Computed values

| Crystal | Space group | Theory | Energy separation between the two highest valence bands [eV] |
|---|---|---|---|
| BaCdSb | C2/m | r2SCAN+rVV10 | 0.55 |
| Ba2HfO4 | Pbam | r2SCAN | 0.00 |
| Li4Sr3Sn2N6 | C2/m | r2SCAN | 0.09 |
| scheelite-type AgTcO4 | I41/a | r2SCAN | 0.05 |
| CeHf3O8 | P-1 | r2SCAN | 0.01 |
| Ba3Ga2N4 | C2/c | r2SCAN | 0.00 |
| KErTe4 | P4/nbm | r2SCAN+rVV10 | 0.76 |
| CN | Pnnm | r2SCAN | 1.48 |
| C14H9IN4O2 | P2_1 | r2SCAN+rVV10 | 0.28 |
| Ba4Hf3O10 | I4/mmm | r2SCAN | 0.00 |
| Rb2Zn3PdF12 | R-3m | r2SCAN | 1.05 |
| TlAg2ICl2 | P2_1/m | r2SCAN+rVV10 | 0.03 |
| CsKSiOS2 | P-1 | r2SCAN+rVV10 | 0.10 |
| cadmium chloride | R-3m | r2SCAN+rVV10 | 0.00 |
| ZrRuIrAl | F-43m | r2SCAN | 0.00 |
| cristobalite-like germanium diselenide | I-42d | r2SCAN+rVV10 | 0.27 |